Q: What does r2SCAN+U give for ZnFeRhO4 (Imma)?
A: The Zn–O nearest-neighbor distance is 1.96 Å, the Fe–O nearest-neighbor distance is 2.03 Å and the Rh–O nearest-neighbor distance is 2.05 Å.